According to LC-ωPBE-D3(BJ)/SMD//B3LYP-D4, the aqueous reaction S(O)2(OH)(OOH) + H16O2Si10 (SMILES O[Si]1(O)[SiH]2[SiH2][SiH]3[SiH2][SiH]([SiH2]2)[SiH2][SiH]1[SiH2]3) → H2SO4 + H16O3Si10 (SMILES O[Si]1(O)O[SiH]2[SiH2][SiH]3[SiH2][SiH]([SiH2]2)[SiH2][SiH]1[SiH2]3) (1 M undissociated species in pure water, implicit solvent only) (remark: checked against only a few measurements) has a Gibbs energy of reaction at 25 °C of -530.0 kJ/mol.